First-principles data

According to r2SCAN+rVV10, Ba2RuIrSi2 (space group P-4m2) has a L* (CIELAB colour) of 62, a colour parameter a* of 8, a CIE b* of -9 and a C* of 12. According to r2SCAN+rVV10, AgPdSrSb<sub>2</sub> (space group I-4m2) has a L* (CIELAB colour) of 71, a colour parameter a* of 4, a CIE b* of -4 and a C* of 6.